First-principles data

Ca₂SF₂, thin film exposing the (112̄0) face, approximately 10 Å thick, indexed in the ordered unit cell, with Pb on the outermost Ca sites by DFT-r2SCAN => calculated Eg 2.59 eV